Computed values

Formula & Space group & Method & E$_{form}$ [eV per atom] \\
\hline
K$_{2}$Se$_{4}$TlU & No. 10 & r2SCAN+rVV10 & -1.27 \\
B$_{2}$Se$_{4}$Sr & No. 148 & r2SCAN+rVV10 & -0.77 \\
Al$_{3}$La$_{6}$S$_{14}$ & No. 143 & r²SCAN & -2.06 \\
Ir$_{2}$Sc$_{4}$Zn & No. 166 & r²SCAN & -0.81 \\
CsMgPmTe$_{3}$ & No. 11 & r2SCAN+rVV10 & -1.46 \\
ordered CaAs$_{0.5}$P$_{0.5}$ & No. 187 & r2SCAN+rVV10 & -1.27 \\
Pd$_{2}$Zn$_{2}$Zr & No. 12 & r²SCAN & -0.55 \\
Cs$_{2}$MgPo$_{2}$ & No. 72 & r2SCAN+rVV10 & -1.10 \\
Ga$_{2}$Ta$_{2}$Zr & No. 127 & r²SCAN & -0.37 \\
La5Cu2Ga3Al15 & I4mm & r²SCAN & -0.49 \\
Ir$_{2}$La$_{5}$Zn$_{5}$ & No. 12 & r²SCAN & -0.48 \\
Br$_{5}$Os & No. 2 & r2SCAN+rVV10 & -0.21 \\
InO$_{8}$Rb$_{4}$Y$_{3}$ & No. 166 & r²SCAN & -2.63 \\
C9H16N3O2P & P21 & r2SCAN+rVV10 & -0.22 \\
ordered YGa$_{0.5}$Al$_{1.5}$ & No. 25 & r²SCAN & -0.59 \\
Co$_{2}$SnY$_{2}$ & No. 15 & r²SCAN & -0.37 \\